DFT results

| formula | space group | case | functional | plasma frequency of the conduction electrons [eV] |
|---|---|---|---|---|
| Lu2BiThO4 | P4/mmm, No. 123 | - | r2SCAN+rVV10, from the optical spectrum | 4.08 |
| LuRh3C | Pm-3m, No. 221 | - | r2SCAN, from the optical spectrum | 1.59 |
| BaMg2NiH8 | P-3m1, No. 164 | wavelength: 633, thickness: 10 | PBEsol, from the optical spectrum | 2.70 |
| HfMoTe | P4/nmm, No. 129 | - | r2SCAN+rVV10, from the optical spectrum | 2.61 |
| LiSrIn4 | Cmcm, No. 63 | - | r2SCAN, from the optical spectrum | 4.69 |
| ScMgPt2 | Fm-3m, No. 225 | wavelength: 633, thickness: 10 | PBEsol, from the optical spectrum | 7.40 |
| Mo5Si6 | I4/mmm, No. 139 | - | r2SCAN, from the optical spectrum | 5.61 |
| TlPm2I2 | R-3m, No. 166 | - | r2SCAN, from the optical spectrum | 2.15 |
| BaPtSn3 | I4mm | - | r2SCAN, from the optical spectrum | 4.24 |
| BaPt2P2 | P4/mmm, No. 123 | - | r2SCAN+rVV10, from the optical spectrum | 4.37 |
| Pd3ZnIn2 | P-3m1, No. 164 | wavelength: 633, thickness: 10 | PBEsol, from the optical spectrum | 7.76 |
| SrZn2Al2 | I4/mmm, No. 139 | - | r2SCAN, from the optical spectrum | 6.02 |
| Dy2Sc3S6 | C2/c, No. 15 | - | r2SCAN, from the optical spectrum | 3.95 |
| Ca2PdSiC6 | P-6m2 | - | r2SCAN, from the optical spectrum | 4.12 |
| Li6Pt7Al16 | R-3m, No. 166 | - | r2SCAN, from the optical spectrum | 4.37 |
| LiTaNbS4 | P2/m, No. 10 | wavelength: 633, thickness: 10 | r2SCAN, from the optical spectrum | 4.24 |
| ordered Mg0.75Cd0.25 | I4/mmm, No. 139 | - | r2SCAN, from the optical spectrum | 7.56 |
| BaSrPt | F-43m, No. 216 | - | r2SCAN, from the optical spectrum | 1.96 |
| Li2PtSn | F-43m, No. 216 | wavelength: 633, thickness: 10 | PBEsol, from the optical spectrum | 7.23 |
| Li2AlSi3 | P-4m2 | - | r2SCAN, from the optical spectrum | 4.67 |
| PdCuZn2 | Fm-3m, No. 225 | wavelength: 633, thickness: 10 | PBEsol, from the optical spectrum | 8.98 |
| CsAu2Zn | R-3m | wavelength: 633, thickness: 10 | r2SCAN+rVV10, from the optical spectrum | 4.72 |
| Rb2Au | Fm-3m, No. 225 | - | r2SCAN, from the optical spectrum | 1.88 |
| 3R-Nb2CS2 | - | - | r2SCAN+rVV10, from the optical spectrum | 2.11 |
| Li3Pd4Pb | P4/mmm, No. 123 | wavelength: 633, thickness: 10 | r2SCAN, from the optical spectrum | 5.81 |
| ReIrP | F-43m, No. 216 | wavelength: 450, thickness: 10 | PBEsol, from the optical spectrum | 8.22 |
| SrMg2In2 | I4/mmm, No. 139 | - | r2SCAN+rVV10, from the optical spectrum | 4.93 |
| BaGa4 | I4/mmm, No. 139 | - | r2SCAN, from the optical spectrum | 4.80 |
| YPtSi | Pnma | - | r2SCAN, from the optical spectrum | 4.15 |
| Na4In2H | Cmmm, No. 65 | - | r2SCAN+rVV10, from the optical spectrum | 3.18 |
| Na2SnBi | P4/mmm | - | r2SCAN+rVV10, from the optical spectrum | 7.38 |
| YPdGa2 | Cmcm, No. 63 | - | r2SCAN, from the optical spectrum | 4.40 |